Calculated properties

With harmonic transition-state theory on RPBE//rev-vdW-DF2, we obtain for the reaction ZrCpCl3* → ZrCl3* + (Cp)* on Al-terminated D023-ZrAl3(110) (remark: DFT didn't follow the whole path) a base-10 logarithm of the forward reaction rate constant in s⁻¹ at 200 °C of 1.5, a base-10 logarithm of the forward reaction rate constant in s⁻¹ at 300 °C of 3.7, a base-10 logarithm of the forward reaction rate constant in s⁻¹ at 400 °C of 5.2, a log10 of the backward rate constant in site⁻¹ s⁻¹ at 300 °C and unit coverages of 5.0 and a reactive sticking coefficient at 300 °C (log10) of -14.0.
With rev-vdW-DF2, we obtain for Bi_6/Ge(100)-p(2×2), clean, asymmetric dimers (lowest-energy structure found, unreacted with the surface) (remark: the same calculation in r2SCAN+rVV10 missed its lab check) an energy released per atom on forming the adsorbed cluster from free gas-phase atoms (positive if exothermic) of 3.09 eV, a reaction energy for dissociation into adsorbed fragments of 4 and 2 atoms of 0.30 eV and a reaction energy for dissociation into adsorbed fragments of 3 and 3 atoms of 1.01 eV.